Calculated properties

r²SCAN ΔSCF gives an O atom (bonded to 1 Si at 1.86 Å, 2 Hf at 2.19 to 2.43 Å and 2 Ti at 2.42 to 2.43 Å; bonded to the added Si; 1.3 Å outside the electrode's outer plane that the polarization points towards) at Si on Ti's site (in the electrode's outer plane that the polarization points towards) in a stack of TiN(111)/o-Hf0.5Zr0.5O2/TiN(111) capacitor with 5.6 excess O atoms/nm² (remark: atoms' shifts narrowly missed their lab check; one small model of the interface; the oxide has a head-to-head domain wall) a defect-induced shift in the O 1s binding energy of the same atom of 0.43 eV.
HSE06 ΔSCF on r²SCAN+rVV10 geometries predicts that an O atom (bonded to C, and to Hf of the surface) of intact adsorbed HCOOH on hydroxylated monoclinic HfO2(-111), with 2.3 terminal OH, 2.3 bridging OH and 2.3 H2O per nm² (coverage 0.76 per nm²) (remark: not checked against measurements; at best metastable, as a reacted form is lower) has an O 1s BE shift (reference: O attached to C in HCOOH vapor) of -1.49 eV.
HSE06 ΔSCF on r²SCAN geometries predicts that an O atom (neighbours In at 2.13 Å (which has 6 O), In at 2.16 Å (6 O), In at 2.28 Å (6 O), In at 2.30 Å (6 O)) in a-In–Ga–Zn–O with cation ratio In:Ga:Zn = 10:1:1 (defect-free, quenched sample 6) (remark: not checked against measurements; a learned potential made the glass) has an O 1s chemical shift in binding energy, referenced to the average of all O sites in the defect-free film of -0.34 eV.
r²SCAN ΔSCF gives an O atom (neighbours In at 2.05 Å (which has 4 O), In at 2.06 Å (5 O), In at 2.15 Å (6 O); 3.3 Å from the defect) at an O vacancy (charge +2; the missing O was bonded to 4 In; nearest metals In at 2.3 Å, In at 2.5 Å, In at 2.7 Å, In at 2.8 Å and Zn at 3.1 Å) in amorphous In-Zn oxide (In:Zn = 1:1) (remark: not checked against measurements; a learned potential made the glass; includes a lasting rearrangement of the glass; without the cell's charged background, about 0.2 eV higher per unit of positive charge) an O 1s chemical shift in binding energy, referenced to the average of all O sites in the defect-free film of 0.26 eV.
r²SCAN ΔSCF gives an O atom (neighbours Zn at 1.98 Å (which has 3 O), In at 2.09 Å (5 O), In at 2.18 Å (6 O), In at 2.18 Å (4 O); 2.59 Å from the defect) at an O vacancy holding one H (charge +1; as H on metal; the missing O was bonded to 2 In and 2 Zn; nearest metals Zn at 1.8 Å, In at 2.0 Å, In at 2.5 Å, Zn at 2.7 Å and In at 3.5 Å) in a-In–Ga–Zn–O with cation ratio In:Ga:Zn = 2:1:3 (remark: not checked against measurements; a learned potential made the glass; without the cell's charged background, about 0.2 eV higher per unit of positive charge) an O 1s chemical shift in binding energy, referenced to the average of all O sites in the defect-free film of 0.07 eV.
PBEsol ΔSCF on r²SCAN+rVV10 geometries gives an O atom (in C6H5CoO; bonded to C) of the adsorbed product of the step CoCp(CO)2 → Co(C5H5)(CO)* + CO* on bare Pd(111) (coverage 0.95 per nm²) (remark: not checked against measurements; may be in another magnetic state; the product may have lower forms) a ΔE_B(O 1s) + Φ(adsorbate-free surface), relative to gaseous (C5H5)Co(CO)2, O bonded to C of -2.51 eV.
LAK ΔSCF on r²SCAN geometries gives an O atom (neighbours Ga at 1.83 Å (which has 5 O), Zn at 1.86 Å (4 O), Zn at 2.01 Å (4 O); 2.68 Å from the defect) at an O vacancy holding one H (charge -1; as H on metal; the missing O was bonded to 4 Zn; nearest metals Zn at 1.7 Å, Zn at 2.0 Å, Zn at 2.3 Å, Zn at 2.7 Å and Zn at 3.3 Å) in amorphous ternary oxide containing gallium and zinc in a mole ratio of 1 to 2 (remark: not checked against measurements; a learned potential made the glass; it may ionize in a larger cell; metals trap two of the electrons, and in HSE06 such forms are almost never as stable as charge +1; includes a lasting rearrangement of the glass; without the cell's charged background, about 0.2 eV higher per unit of positive charge) an O 1s chemical shift in binding energy, referenced to the average of all O sites in the defect-free film of -0.26 eV.
HSE06 ΔSCF gives an O atom (bonded to 2 Si at 1.66 to 1.67 Å and 1 La at 2.71 Å; 2.5 Å from the defect's centre; at the SiO2/HfO2 interface nearest the channel's upper face) at an O vacancy with added F (charge +1; at the SiO2/HfO2 interface nearest the channel's upper face) in a stack of La-incorporated HfO2/SiO2 on Si(001) (remark: atoms' shifts narrowly missed their lab check; one small model of the interface) an O 1s core-level shift relative to the mean binding energy inside the defect-free amorphous SiO2 on the channel's upper face of 0.98 eV.
PBEsol ΔSCF on r²SCAN+rVV10 geometries gives an O atom (in O3Ru; bonded to Ru) of reacted RuO4 (split into O2Ru (on Ge and Si), O (on Ge and Si) and O (on Si)) on Cl/Si0.5Ge0.5(100)-(2×1) with two Cl per dimer, one on each atom (coverage 0.82 per nm²) (remark: not checked against measurements; one random arrangement of the alloy; other products may be lower; less sure, as electrons probably drifted into a level that the hole pulls down) an O 1s BE shift (reference: O attached to Ru in RuO4 vapor) of -3.18 eV.
PBEsol ΔSCF on HSE06 geometries gives an O atom (bonded to 2 Si at 1.65 Å with an angle of 116°; bonded to the added Si; 1.6 Å into the amorphous SiO2 from the interface) at Si on C's site (charge 0; 0.2 Å into the amorphous SiO2 from the interface) in a stack of SiO2 on (1-100) 4H-SiC (remark: atoms' shifts narrowly missed their lab check; one small model of the interface) a defect-induced shift in the O 1s binding energy of the same atom of -0.35 eV, a ΔE_B^initial(O 1s) vs. the same atom without the defect of -0.42 eV and an O 1s ΔBE, final-state part (with defect minus without, same atom) of 0.07 eV.
r²SCAN ΔSCF on r²SCAN+rVV10 geometries predicts that an O atom (in C3H10NOSn; bonded to H and Sn, and to Zn of the surface) of the adsorbed product of the step O-SnMe(NMe2)2* + H2O → O-SnMe(NMe2)(OH)* + HNMe2 (earlier: SnMe(NMe2)3 binds at O-H and loses NMe2 as HNMe2) on hydroxylated wurtzite ZnO(0001) (5.6 bridging OH/nm²) (coverage 0.92 per nm²) (remark: not checked against measurements; the slab has an unscreened polarization field; the product may have lower forms) has an O 1s CLS relative to O coordinated to 2 H in an isolated H2O molecule of -5.24 eV, an O 1s binding-energy shift excluding final-state relaxation, relative to O coordinated to 2 H in gaseous H2O of -1.62 eV and an O 1s final-state shift (screening part only) vs. O bonded to 2 H in H2O(g) of -3.62 eV.
HSE06 ΔSCF predicts that an O atom (bonded to 2 Si at 1.64 Å with an angle of 154°; 3.8 Å from the defect's centre; 0.3 Å into the Si from the interface) at a Si dangling bond (backed by three Si, a model of the Pb1 centre) with added S (charge -1; at the interface) in a stack of SiO2-covered Si(001) (remark: atoms' shifts narrowly missed their lab check; one small model of the interface; includes this model's interface dipole) has an oxygen 1s binding energy minus its average over the interior of the amorphous SiO2 lacking the defect of -1.84 eV.